Calculated properties

Formula, Symmetry, Case, Functional, Theoretical electronic band gap [eV]
Hf2MnNi3, "R-3m, no. 166", ↑↑↓↓, r²SCAN, 0.00
NbSnS2Se2, "C2/m, no. 12", strained +3% in shear between [010] and [001], r2SCAN+rVV10, 0.00